With LAK, we obtain for the (11-20) surface of In4GaP3As2 (space group R3m) (6.2 Å film) an ionization energy of 5.4 eV.

With r2SCAN, we obtain for a 2D slab of ScAgP2S6 (space group P-31c) (2 monolayers) an ionization energy of 6.4 eV.

Calculations on a c-elemental silicon(111) slab (H-capped slab of thickness 15.7 Å) with PBEsol yield an ionization energy of 4.7 eV.

With PBEsol, we obtain for a Cd5S3SeTe(11-20) slab (space group R3m) (film thickness 4.2 Å) an ionization energy of 5.8 eV.

As measured, GaS (P63/mmc) has an ionisation energy of 6.5 eV. With PBE+D4, we obtain for a sheet of GaS (space group R-3m) (1 layer) an ionization energy of 6.3 eV.

Calculations on an alpha-cristobalite germanium oxide(001) slab (film thickness 5.4 Å) with HSE06@PBE yield an ionization energy of 9.5 eV.

Experiment gives PbTe (Fm-3m) an ionisation energy of 4.9 eV (photoemission threshold). With HSE06@PBE, we obtain for the (001) surface of rock-salt PbTe (space group Fm-3m) (19.3 Å film) an ionization energy of 4.8 eV.

Calculations on a cubic rubidium tetrahydridoborate(001) slab (space group F-43m) (film thickness 7.0 Å) with r2SCAN yield an ionization energy of 6.9 eV.